Calculated properties

formula, symmetry, method, largest local moment [μ_B], magnetization [T], magnitude of the spin polarisation P at the Fermi energy [%], ferromagnetic stabilization energy relative to the lowest competing magnetic order [meV per magnetic atom]
ReCoCu2AuGe, I4/mmm, DFT-r2SCAN, 0.71, 0.00, 0.00, -9